First-principles data

The La<sub>Hf</sub>–V<sub>O</sub> complex in baddeleyite-type HfO<sub>2</sub> (charge 0, spin 1/2, on the O site with 3 Hf at a mean 2.08 Å, about C1 symmetry, nucleus: Hf with 6 O at 2.06 to 2.17 Å, with the most spin) was studied in PBEsol on HSE06 geometries, where its Voronoi spin population of the atom equals 0.227 electrons.
Within r2SCAN+rVV10, the reaction HfCp(NMe2)3 → C11H22HfN3* + H* (by C-H scission; HfCp(NMe2)3 = (cyclopentadienyl)tris(dimethylamido)hafnium) at a full inhibitor layer of 1,3-dimethylimidazol-2-ylidene (bound by IMe → C5H7N2* + ½ H2; 3.4 per nm²) on W (110), bare (simulation cell cross-section 1.48 nm²) (remark: not checked against measurements; a product has no bond to the surface, and might desorb) is found to have a reaction energy to the adsorbed products, relative to the separated reactants of 0.07 eV.
gaseous NiOF⁻ (triplet, anion of: fluorooxonickel) was studied in PBE0-D3(BJ)//ωB97X-D3(BJ) (remark: the singlet is spin-contaminated, so the true gap is probably about twice this), where its singlet energy relative to the triplet (without ZPE) equals 0.49 eV.
Within r2SCAN+rVV10, a C atom (bonded to 3 H and Al; C-Al 1.97 Å) of intact adsorbed AlMe3 on InGaZnO<sub>4</sub> (amorphous, 6.9 surface OH per nm²) (adsorbed at a surface density of 0.86 × 10¹⁴ per cm²) (remark: one small patch, and a learned potential made the glass; the surface is metastable, as it has a lower form; at best metastable, as a reacted form is lower) is found to have a shortest C-H bond distance of 1.09 angstrom, a maximum C–H bond length of 1.10 angstrom and a perpendicular height above the outermost heavy atom of the adsorbate-free substrate of 3.1 angstrom.